Crystal & Space group & System & Functional & Remark & Result \\
\hline
C$_{10}$H$_{8}$N$_{2}$ & #14 & +3% axial strain along [001] at fixed cross-section & rSCAN & doubtful & m$_{e}$* 5.96 m_0 \\
NiAgRu$_{6}$ & #10 & - & DFT (PBEsol) & - & average of the 12 shortest interatomic distances from the Ni site 2.683 Å \\
Hf2ZrSn2Se10 & P-3m1 & - & rev-vdW-DF2 & doubtful: the gap is so narrow that the bands may be inverted & direction-averaged hole mass m$_{h}$ (harmonic mean) 0.550 m_0 \\
HfPd$_{2}$In & #123 & under uniaxial strain of +0.75% in the [100] direction & PET-OMat-S (machine-learned potential) & without LO-TO splitting & highest optical phonon frequency at Γ 150 1/cm \\
NbV$_{2}$Sn$_{6}$ & #21 & - & revTPSS & - & DOS near E$_{F}$ (about ±0.2 eV) 0.595 states/eV per atom; electron spin polarization in an energy window around E$_{F}$ 20.01 %; highest spin magnetic moment among all atomic sites 1.257 Bohr magnetons \\
defect zinc-blende Si$_{3}$P$_{4}$ & - & - & DFT (PBEsol) & - & Hill-averaged Poisson ratio 0.197; longitudinal acoustic velocity (polycrystalline average) 7.420 km/s; polycrystalline shear wave velocity 4.556 km/s; Debye temperature (elastic) 569.2 K \\
Ca$_{4}$MgTe$_{5}$ & #166 & at a pressure of 1.5 GPa & DFT (PBEsol) & - & V/N 29.1 Å^3/atom \\
As$_{3}$N$_{5}$ & #15 & at a pressure of 5 GPa & DFT (PBEsol) & - & direction-averaged hole mass m$_{h}$ (harmonic mean) 0.895 m_0 \\
ScTiTa$_{2}$O$_{8}$ & #3 & - & DFT (PBEsol) & - & DOS near E$_{F}$ (about ±0.4 eV) 0.354 states/eV per atom; electron spin polarization in an energy window around E$_{F}$ 67.76 %; highest spin magnetic moment among all atomic sites 0.685 Bohr magnetons \\
B$_{4}$NP$_{2}$As & #25 & at a pressure of 3 GPa & rev-vdW-DF2 & - & V/N 13.4 Å^3/atom \\
K$_{2}$BaMnV$_{2}$O$_{8}$ & #164 & +2% biaxial strain in (11$\bar{2}$0), no Poisson relaxation & EV93 & doubtful & direction-averaged hole mass m$_{h}$ (harmonic mean) 8.609 m_0 \\
In$_{2}$Se & #12 & - & r2SCAN meta-GGA & doubtful: it includes the strain energy of another functional's geometry & ΔE relative to Pnnm -53.39 meV/atom \\